PBEsol predicts that K3RbBeAs2 in R3m (on the lattice of K3RbBeP2) (remark: doubtful) has a mean electronic relative permittivity of 4.729 and a long-wavelength refractive index (mean over directions) of 2.175.
PBEsol gives Ba2AgAu4Bi3 in P-4m2 a lowest optical phonon at the zone centre (negative if imaginary) of -33.99 cm⁻¹.
vdW-DF2 gives TaW3Mo4 in Pmm2 a volume of 17 Å³ per atom.
HSE06 gives SrInSn in P63mc a formation energy of -0.4 eV per atom.
SevenNet-0 (machine-learned potential) gives rhombohedral ScTaC2 in R3m a volume of 12 Å³ per atom.
WC gives tetragonal Ti3MnFe2 in P4/mmm (at 4 GPa) a net magnetic moment of 0.1 μB per atom.
r2SCAN gives trigonal Fe5Sn in P-3m1 a net magnetic moment of 2.2 μB per atom.
rMS-RPBEl gives monoclinic Ca2MgSe3 in Cc (remark: doubtful: it includes the strain energy of another functional's geometry) a formation energy of -1.6 eV per atom.